compound; case; method; average Born effective charge of Sn [e]; average Born effective charge of Hf [e]; average Born effective charge of O [e]
Sn-doped m-HfO2 (P21/c), 25 cat% Sn; stress-free, one quasi-random Hf24Sn8O64 cell; r²SCAN+rVV10; 4.46; 5.12; -2.48